First-principles data

Task: estimate the HSE12s result for a (11-20) slab of MgIn2As2 (magnesium indium arsenide) (#194) (8.1 Å film).
Answer: electron affinity 4.04 eV

Task: estimate the LDA result for CaBiO2Cl(001) surface (#11) (14.9 Å film).
Answer: electron affinity 1.46 eV

Q: What does r2SCAN+D3(BJ) give for a (010) slab of CsAgS3 (cesium silver sulfide) (#15) (12.9 Å film)?
A: The electron affinity is 3.25 eV.

Task: estimate the rMS-RPBEl result for intermetallic SrScIn(100) surface (#129) (9.8 Å film).
Answer: electron affinity 2.85 eV

Task: estimate the HSEsol result for a 2D form of Ti2VSn2S10 (titanium vanadium tin sulfide) (#12) (1 layer) (remark: doubtful: this k-mesh is coarse for a metal).
Answer: electron affinity 5.94 eV

Q: What does r2SCAN give for the (100) surface of FrNaH2 (P4/nmm) (13.5 Å film)?
A: The electron affinity is 0.74 eV.

Q: What does SCAN+rVV10 give for a (001) slab of CaAuBiSe3 (calcium gold bismuth selenide) (#11) (9.5 Å film)?
A: The electron affinity is 4.72 eV.

Q: What does HSE06+D3(BJ) give for a 2D form of GaS (gallium sulfide) (#12) (1 layer)?
A: The electron affinity is 3.16 eV.

Task: estimate the r2SCAN+rVV10 result for a (100) slab of LiAgMoO4 (lithium silver molybdenum oxide) (#82) (10.1 Å film).
Answer: electron affinity 3.91 eV

Q: What does HISS give for the (001) surface of GaAl4N5 (Immm) (21.7 Å film)?
A: The electron affinity is 2.65 eV.

Task: estimate the HISS result for a (010) slab of CuNbO3 (copper niobium oxide) (#2) (4.5 Å film).
Answer: electron affinity 4.00 eV

Task: estimate the TM result for LaTaN2O(010) surface (#57) (8.4 Å film).
Answer: electron affinity 3.22 eV

Q: What does PBEsol give for CoTeO3(001) surface (#62) (10.5 Å film) (remark: not the ground state)?
A: The electron affinity is 4.50 eV.

Q: What does GAM give for a 2D form of ordered Sb2S0.5Te2.5?
A: The electron affinity is 4.34 eV.

Task: estimate the HISS result for a (11-20) slab of BaThSb2 (barium thorium antimonide) (#166) (4.6 Å film).
Answer: electron affinity 2.76 eV

Q: What does optPBE-vdW give for the (100) surface of In3Ga2Sb5 (I-4m2) (4.5 Å film)?
A: The electron affinity is 4.19 eV.

Q: What does LDA give for Zn2Ge3O8(100) surface (#12) (4.8 Å film)?
A: The electron affinity is 3.88 eV.

Task: estimate the HSE06 result for the (100) surface of Rb2NaMnF6 (I4/mmm) (8.8 Å film).
Answer: electron affinity 3.52 eV

Task: estimate the r2SCAN+rVV10 result for a (100) slab of SrV3O8 (strontium vanadium oxide) (#12) (8.6 Å film).
Answer: electron affinity 4.96 eV

Task: estimate the LDA result for a (010) slab of GaAl2As3 (gallium aluminum arsenide) (#36) (10.4 Å film).
Answer: electron affinity 4.14 eV

Task: estimate the HSE06 result for a (010) slab of LaPTe (about 8 Å thick (on the ordered crystal's own axes), with Se for the outermost Te).
Answer: electron affinity 3.87 eV

Task: estimate the r2SCAN result for a (010) slab of CuZnGaSe3 (copper zinc gallium selenide) (#8) (7.9 Å film).
Answer: electron affinity 3.69 eV

Q: What does HSE06 give for a (001) film of Sr2SbBr (about 10 Å thick ({100} on the underlying cubic axes), with As for the outermost Sb)?
A: The electron affinity is 2.13 eV.

Q: What does r2SCAN give for YScCTe(11-20) surface (#186) (3.7 Å film)?
A: The electron affinity is 2.61 eV.